Simulation summary

[MACE-MPA-0 (machine-learned potential)] monoclinic CsRbAg6Te2S2 (Cm): ΔEf = -0.41 eV atom⁻¹